First-principles data

formula & symmetry & case & theory & remark & result \\
\hline
hexagonal cobalt monotelluride (CoTe) & P6$_{3}$/mmc & - & LDA & - & near-Fermi-level density of states (DOS, window half-width ≈ 0.2 eV) 0.721 states/eV per atom; average v$_{F}$ 3.830 10⁵ m/s \\
rhombohedral lanthanum fluoride sulfide (LaSF) & R$\bar{3}$m & - & PBEsol & without LO-TO splitting & maximum zone-center phonon frequency (no LO-TO splitting) 373 cm⁻¹ \\
orthorhombic BaAgAuGa$_{2}$ & Imm2 & - & vdW-DF2 & - & V/N 27.1 Å³/atom \\
Sc3InO6 & P-3m1 & - & G0W0+BSE & - & RI at 589 nm (incl. excitons) 2.053 \\
tetragonal TaNiCu$_{2}$ & P4/mmm & - & PET-OMat-S (machine-learned potential) & - & lowest zone-centre optic mode frequency (negative when imaginary) 128.3 cm⁻¹ \\
tetragonal MnRu$_{3}$Sn$_{8}$ & P422 & - & MACE-MPA-0 (machine-learned potential) & - & Debye temperature Θ$_{D}$ from the average sound velocity 282.9 K \\
hexagonal LuCuGa & P6$_{3}$/mmc & - & HSE12s+SOC & - & calculated bandgap energy 0.00 eV \\
chalcopyrite CuGaS2 & I-42d & -3% uniaxial strain along [110] & PBEsol & - & energy relative to the unstrained structure 5.542 meV/atom; longitudinal stress in uniaxial tension (+) or compression (−) -3.224 GPa \\
orthorhombic V$_{2}$CuS$_{4}$ & Imm2 & P = 5 GPa & PBEsol & - & V/N 16.4 Å³/atom \\
rhombohedral ordered Ca$_{2}$PCl$_{0.5}$I$_{0.5}$ & R$\bar{3}$m & - & r2SCAN & without LO-TO splitting & maximum zone-center phonon frequency (no LO-TO splitting) 318 cm⁻¹ \\
hexagonal Na$_{3}$Ba$_{3}$P$_{2}$Sb & P$\bar{6}$2m & - & DD-RSH-CAM & - & calculated minimum direct energy gap 1.720 eV \\
ScInN2 & Pmmn & - & rev-vdW-DF2 & doubtful: it includes the strain energy of another functional's geometry & heat of formation -0.99 eV per atom \\